Simulation summary

Calculations on calcite-type GaBO<sub>3</sub> (+3% (10-10) biaxial strain, out-of-plane dimension fixed) with mBJ yield a CBM effective mass of 0.53 mₑ.
Calculations on berndtite (SnS<sub>2</sub>) (No. 164) with LDA yield a calculated E<sub>g</sub> of 1.03 eV. Measurements on SnS2 (P-3m1) find a band gap of 2.3 eV (hexagonal).